r2SCAN+rVV10 gives tetragonal (P42/nmc) ZrO2 with Ti on 6.25% of the cation sites (stress-free, one quasi-random Zr30Ti2O64 cell) a volume per cation site of 33.47 Å³.
r2SCAN+rVV10 predicts that Te-alloyed polar Pca2₁ Hf$_{0.5}$Zr$_{0.5}$O$_2$ with Te on 12.5% of cation sites (zero pressure, one Hf$_{14}$Zr$_{14}$Te$_4$O$_{64}$ SQS) has a volume per cation site of 34.14 Å³ and a mean polar displacement of the anions from their fluorite sites of 0.267 Å.
r2SCAN+rVV10 predicts that polar orthorhombic (Pca21) Hf0.5Zr0.5O2 with Sc on 6.25% of the cation sites and compensating vacancies on 1.56% of the O sites ((001) film at +1% biaxial strain, one quasi-random Hf15Zr15Sc2O63 cell, lowest unconstrained path found for polarization reversal in 32 formula units) has a volume per cation site (at the transition state) of 34.28 Å³ and a calculated band gap (at the transition state) of 3.96 eV.
r2SCAN+rVV10 gives Pb-doped antipolar orthorhombic Pbca Hf$_{0.5}$Zr$_{0.5}$O$_2$ with 9.38% Pb on the cation sites and 4.69% charge-compensating O vacancies on the O sites (zero pressure, one Zr$_{15}$Hf$_{14}$Pb$_3$O$_{61}$ SQS) a volume per cation site of 33.88 Å³.
r2SCAN+rVV10 predicts that Pca2₁ HfO$_2$ with 6.25% Al on cation sites, compensated by vacancies on 1.56% of O sites ((001) film, +1% biaxial strain, one Hf$_{30}$Al$_2$O$_{63}$ SQS) has a volume per cation site of 33.32 Å³, a mean polar displacement of the anions from their fluorite sites of 0.230 Å and a mean in-plane stress (positive if tensile) of 4.2 GPa.
r2SCAN+rVV10 gives antipolar HfO$_2$, orthorhombic, SG 61 (Pbca) (in-plane cell vectors of the polar phase's (001) plane scaled by -3% biaxial strain, own orientation of lowest energy) a volume per cation site of 32.49 Å³ and a mean in-plane stress (positive if tensile) of -3.7 GPa.
r2SCAN+rVV10 predicts that layered hexagonal Al$_{0.75}$Sc$_{0.25}$N doped with 16.7 cat% Ga, held flat (in-plane lattice fixed to that of wurtzite (0001) at -1% biaxial strain, one Al$_{28}$Sc$_{12}$Ga$_8$N$_{48}$ special quasirandom structure) has a volume per cation site of 20.43 Å³, a c/a ratio of 1.446 and a mean in-plane stress (positive if tensile) of -33.7 GPa.
r2SCAN+rVV10 predicts that (Mg, Ti)-codoped w-AlN with Mg on 12.5% and Ti on 12.5% of cation sites (cell relaxed to zero stress, single Al$_{36}$Mg$_6$Ti$_6$N$_{48}$ SQS, all units switched together via the layered hexagonal phase) has a volume per cation site (at the transition state) of 20.56 Å³, a c/a ratio (at the transition state) of 1.315 and a calculated band gap (at the transition state) of 1.40 eV.
r2SCAN+rVV10 predicts that w-Zn$_{0.67}$Mg$_{0.33}$O with 12.5% La and 6.25% compensating vacancies on the cation sublattice (zero pressure, one Zn$_{23}$Mg$_{16}$La$_6$O$_{48}$ SQS) has a volume per cation site of 24.57 Å³, a c/a ratio of 1.545 and a mean internal parameter u of 0.4106.
r2SCAN+rVV10 predicts that o-ZrO$_2$ (Pca2₁, polar) (-1% biaxial strain in the (111) plane of the film) has a volume per cation site of 33.50 Å³, a mean polar displacement of the anions from their fluorite sites of 0.296 Å and a mean in-plane stress (positive if tensile) of -4.0 GPa.
r2SCAN+rVV10 predicts that w-Al$_{0.75}$Sc$_{0.25}$N with 6.25% Ge and 2.08% compensating vacancies on the cation sublattice (σ = 0, Al$_{32}$Sc$_{12}$Ge$_3$N$_{48}$ SQS (one configuration), lowest path found for P reversal of 48 f.u., no constraint on the path) has a volume per cation site (at the transition state) of 22.56 Å³, a c/a ratio (at the transition state) of 1.507 and a calculated band gap (at the transition state) of 3.04 eV.
r2SCAN+rVV10 predicts that polar orthorhombic (Pca21) ZrO2 with Ca on 3.12% of the cation sites and compensating vacancies on 1.56% of the O sites ((001) film at +1% biaxial strain, one quasi-random Zr31CaO63 cell, lowest unconstrained path found for polarization reversal in 32 formula units) has a volume per cation site (at the transition state) of 34.85 Å³ and a calculated band gap (at the transition state) of 3.94 eV.